Calculated properties

Q: What does HSE06 give for Sr on Al's site in wurtzite AlN [P63mc] (charge +1, spin 1, about Cs symmetry, nucleus: Sr with 5 N at 2.28 to 2.90 Å, part of the defect, 2.3 Å from the atom with the most spin)?
A: The quadrupole coupling eQVzz/h of ⁸⁷Sr is -73.4 MHz, the field-gradient asymmetry η is 0.83, the net spin on the atom (in its Voronoi cell) is 0.106 electrons, the net s spin on the atom (in its PAW sphere) is 0.021 electrons, the net p spin on the atom (in its PAW sphere) is 0.044 electrons and the net d spin on the atom (in its PAW sphere) is 0.099 electrons.

Q: What does DD-PBE0 on HSE06 geometries give for a Sr dopant on a Ga site in wurtzite GaN (charge 0, spin 1/2, about Cs symmetry, nucleus: Sr with 5 N at 2.31 to 3.05 Å, part of the defect, 2.32 Å from the atom with the most spin)?
A: The quadrupole coupling eQVzz/h of ⁸⁷Sr is 55.3 MHz and the net spin on the atom (in its Voronoi cell) is 0.046 electrons.

Task: estimate the DD-PBE0 on HSE06 geometries result for a Sr dopant on a Hf site paired with a Ta dopant on a Hf site in HfO2 [Pca21] (charge -2, spin 1/2, about C1 symmetry, nucleus: Sr with 8 O at 2.27 to 3.05 Å, part of the defect, 3.7 Å from the atom with the most spin) (remark: the electron may be partly the host's own; the sign means little, as η is near 1).
Answer: quadrupole coupling eQVzz/h of ⁸⁷Sr -45.8 MHz

Task: estimate the PBEsol on HSE06 geometries result for a Sr dopant on a Zr site paired with a Ta dopant on a Zr site in monoclinic ZrO2 [P21/c] (charge -2, spin 1/2, about C1 symmetry, nucleus: Sr with 7 O at 2.29 to 2.48 Å, part of the defect, 3.36 Å from the atom with the most spin).
Answer: quadrupole coupling eQVzz/h of ⁸⁷Sr 39.3 MHz and net spin on the atom (in its Voronoi cell) 0.001 electrons

Q: What does PBEsol on HSE06 geometries give for a Sr dopant on a La site paired with the O vacancy in hexagonal La2O3 [P-3m1] (charge 0, spin 1/2, on the O site with 6 La at a mean 2.73 Å, about Cs symmetry, nucleus: Sr with 6 O at 2.38 to 2.87 Å, part of the defect, 5.65 Å from the atom with the most spin)?
A: The quadrupole coupling eQVzz/h of ⁸⁷Sr is 49.6 MHz and the net spin on the atom (in its Voronoi cell) is 0.107 electrons.